Simulation summary

rev-vdW-DF2 run on MoO₂I₂* dissociation to MoO₂I* + I* on C/Mo(110) with 8.9 C atoms/nm², supercell area of 1.12 nm² (remark: the layer has a lower arrangement that the search missed; the surface itself rearranges; the layer rearranges into a higher form than its reference, and a lower one may exist; may include a further rebuilding of the surface) finished: Mo-I bond length in the transition state (breaking bond) = 3.68 Å, imaginary frequency of the transition state (magnitude, rigid slab) = 30 1/cm, q_ads(TS), net Bader charge = -1.87 e, E_ZPE(TS) − E_ZPE(IS) = 0.00 eV